Simulation summary

GaMg4Ge3 [Pmm2]
functional: DFT-r2SCAN
mean atomic volume: 20 A^3/atom

CuRu5Sc6 [Immm]
functional: DFT-r2SCAN
formation energy from the elements: -0.6 eV atom⁻¹

C13H11CuNO4 [Cc]
functional: r2SCAN+rVV10
dNN(H–O): 0.99 Å
dNN(H–C): 1.08 Å
dNN(C–O): 1.24 Å
dNN(N–C): 1.29 Å
nearest-neighbour C–C distance: 1.36 Å
dNN(N–Cu): 1.89 Å

ThK2O3 [C2/m]
functional: DFT-r2SCAN
⟨q_Bader⟩(K): 0.81 e
⟨q_Bader⟩(Th): 2.63 e
⟨q_Bader⟩(O): -1.42 e

Ba(VO)2(HSeO3)2(SeO3)2 [P21/c]
functional: r2SCAN+U shifted to the HSE06 gap
real part of the refractive index for E ∥ b at 589 nm: 1.89
principal refractive index at 589 nm (axis close to the bc-plane normal): 1.90
refractive index at 589 nm at 5° to the c axis: 1.95

GdSc3B4O12 [R32]
functional: DFT-r2SCAN
VB effective density of states at 300 K: 8.8e+19 cm^-3
splitting between the top valence band and the next same-spin band: 0.18 eV
energy offset to the valence-band maximum of the other spin channel: 0.01 eV

ScY5As6 [C2/m]
functional: DFT-r2SCAN
L*: 67
a*: 0.00
CIELAB b*: 1
colour coordinate C* (CIELAB): 1

Cr5Sr9O18 [Cmc2_1]
functional: r2SCAN+U shifted to the HSE06 gap
computed E_onset − Eg: 0.15 eV
direct absorption edge (α = 10 μm⁻¹): 2.92 eV
direct optical absorption coefficient α at λ = 589 nm: 0.00 per μm
photovoltaic efficiency limit of a 0.5 μm film from direct optical transitions: 10.3 %

C28H22N2Nd2O18 [P-1]
functional: r2SCAN+rVV10
remark: 4f levels left out
∂Eg/∂p: -3.1 meV/GPa
computed band-gap deformation potential dE_g/d ln V: 0.08 eV
computed dE_g^dir/d ln V: -0.14 eV
bulk modulus: 25.7 GPa

Li2VO9S2 [I4cm]
functional: r2SCAN+U
number of electrons in occupied 3d states per V atom: 3.0
centre of gravity of the occupied V 3d states with respect to the top of the valence band: -2.72 eV
number of electrons in occupied 3p states per S atom: 1.2
centre of gravity of the occupied S 3p states with respect to the top of the valence band: -7.15 eV
number of electrons in occupied 2p states per O atom: 4.9
centre of gravity of the occupied O 2p states with respect to the top of the valence band: -3.79 eV

Cr2NiRbO8 [P-3]
functional: r2SCAN+U
magnetic polarization J: 0.067 T

BiGd3O4Br4 [Amm2]
functional: r2SCAN+rVV10
formation energy from the elements: -2.7 eV atom⁻¹